The (11-20) face of hexagonal GdB2 (P6/mmm) (6.5 Å film) was studied in HSE06 hybrid DFT, where its calculated band gap Eg equals 0.0 eV.

The (10-10) face of rhombohedral K2AgNiBr6 (R-3) (4.2 Å film) was studied in HSE06 hybrid DFT, where its calculated band gap Eg equals 0.3 eV.

Within DFT (PBEsol), the (100) surface of Mo2RhNi (I4/mmm) (7.5 Å film) is found to have a calculated band gap Eg of 0.0 eV.

Within HSE06 hybrid DFT, cubic ordered Ba0.25Ca0.75O (Pm-3m) is found to have a calculated band gap Eg of 3.8 eV.

The (100) face of tetragonal MgSc2Au2 (P4/mbm) (19.1 Å film) was studied in HSE06 hybrid DFT, where its calculated band gap Eg equals 0.0 eV.

tetragonal ordered CuIn0.5Ga2.5P2S2 (I-42m) was studied in HSE06 hybrid DFT, where its calculated band gap Eg equals 1.7 eV.

Within HSE06 hybrid DFT, the (100) surface of In2AlSb3 (Pmmn) (12.5 Å film) is found to have a calculated band gap Eg of 0.0 eV.

Within HISS+SOC, hexagonal Ba4GaGe7 (P-6m2) is found to have a calculated band gap Eg of 0.0 eV.